As measured, unstrained CaCl2 (Pnnm) has a band gap of 10.5 eV (single crystal, XPS and quantum yield).
Q: What does HSE06+D3(BJ) give for CaCl2 [Fm-3m] (+2% biaxial strain in the (001) plane)?
A: The theoretical smallest direct gap is 6.172 eV.

Task: estimate the PBEsol result for TaNb3P4 [C2] (+3% biaxial strain in the (010) plane, other dimensions held).
Answer: energy relative to the unstrained cell 41.44 meV/atom and mean in-plane stress, positive in tension 13.66 GPa

Q: What does PBE+D3(BJ) give for Ag2H2PCl [Amm2] (at 6 GPa)?
A: The longest distance from Ag to its first shell of neighbours is 2.812 Å and the change in volume is -14.24 %.

Task: estimate the r2SCAN result for InO6ScZn3 [R3m] (on the lattice of Zn3InAlO6).
Answer: electron effective mass 0.28 electron masses